Calculations on the (110) surface of Hg3TeS2 (space group Cc) (ending in Te over Hg and Te) with r²SCAN+rVV10 yield a work function of 5.06 eV.